DFT results

monoclinic Tl2PbHfSe4 (C2/c), neutral Tl_Pb defect, 32 atoms per supercell, pure elements as reference
functional: PBEsol
formation energy: 0.8 eV

tetragonal BeZnTe2 (P-4m2), neutral H_i defect, 32 atoms per supercell, pure elements as reference
functional: PBEsol+D3(BJ)
remark: doubtful: it includes the strain energy of another functional's geometry
formation energy: 1.6 eV

tetragonal YSeF (yttrium selenide fluoride) (P4/nmm), neutral V_Y defect, 24 atoms per supercell, pure elements as reference
functional: PBEsol
remark: doubtful
formation energy: 7.5 eV

trigonal Ti3FeAl3Si2 (P31m), neutral V_Si defect, 27 atoms per supercell, pure elements as reference
functional: BEEF-vdW
remark: doubtful: it includes the strain energy of another functional's geometry
formation energy: 2.1 eV